Simulation summary

Q: What does r²SCAN+rVV10 give for Ta3AsSe in #107?
A: The ΔHf is -0.5 eV/atom.

Task: estimate the r2SCAN meta-GGA result for Hf2MgLi2N4 in #156.
Answer: ΔHf -1.4 eV/atom

Q: What does r²SCAN+rVV10 give for Pt4IrLi3 in #156?
A: The ΔHf is -0.3 eV/atom.

Task: estimate the rev-vdW-DF2 result for CuSb4I11Br8Cl24 in P-1.
Answer: ΔHf -0.5 eV/atom

Task: estimate the r²SCAN+rVV10 result for BaHgSe in P63/mmc.
Answer: ΔHf -1.5 eV/atom

Q: What does r2SCAN meta-GGA give for Y2MgRe3 in P63/mmc?
A: The ΔHf is -0.1 eV/atom.

Q: What does r2SCAN meta-GGA give for Ra2Pa2O7 in Imma?
A: The ΔHf is -3.6 eV/atom.

Task: estimate the r²SCAN+rVV10 result for HfLa26BaAs26 in #221.
Answer: ΔHf -1.4 eV/atom

Task: estimate the r2SCAN meta-GGA result for PdPrSb in #194.
Answer: ΔHf -1.2 eV/atom

Task: estimate the r2SCAN meta-GGA result for Pt2Sc4Th2SrBaGe2N2 in #51.
Answer: ΔHf -1.3 eV/atom

Task: estimate the r²SCAN+rVV10 result for VCuTl2Se4 in #15.
Answer: ΔHf -0.6 eV/atom

Task: estimate the r²SCAN+rVV10 result for Si2O9P2 in #1.
Answer: ΔHf -2.7 eV/atom

Task: estimate the r2SCAN meta-GGA result for Mg6ScHf5N12 in F222.
Answer: ΔHf -1.6 eV/atom

Task: estimate the r2SCAN meta-GGA result for AgZr2H3 in #164.
Answer: ΔHf -0.4 eV/atom

Task: estimate the r2SCAN meta-GGA result for La2CdO2Se2 in P42/nmc.
Answer: ΔHf -2.7 eV/atom

Q: What does r2SCAN meta-GGA give for TcSi22O48P in #5?
A: The ΔHf is -2.9 eV/atom.

Task: estimate the r2SCAN meta-GGA result for samarium dioxymonocarbonate in #60.
Answer: ΔHf -3.0 eV/atom

Q: What does r2SCAN meta-GGA give for Mo3CsAs3 in #176?
A: The ΔHf is -0.3 eV/atom.

Task: estimate the r²SCAN+rVV10 result for Sn2InS6 in #164.
Answer: ΔHf -0.4 eV/atom

Task: estimate the r2SCAN meta-GGA result for Sr2(SeO4)2·H2O in #152.
Answer: ΔHf -1.7 eV/atom

Q: What does r²SCAN+D4 give for HfScBiGeSe6 in #31?
A: The ΔHf is -1.1 eV/atom.

Task: estimate the r²SCAN+rVV10 result for W2Te3Se in #156.
Answer: ΔHf -0.2 eV/atom

Task: estimate the r²SCAN+rVV10 result for Cs4Sb4TeS7 in P-1.
Answer: ΔHf -0.9 eV/atom

Q: What does r2SCAN meta-GGA give for AlAuPt2 in #129?
A: The ΔHf is -0.7 eV/atom.